DFT results

Within HSE06 ΔSCF on r2SCAN geometries, boron-site scandium in c-BN (charge 0, atom: B with 4 N at 1.53 to 1.57 Å, 5.1 Å from the defect) (remark: such values missed their lab check, which had only other elements) is found to have a core-level B 1s binding-energy shift (relative to the perfect crystal) of -0.11 eV.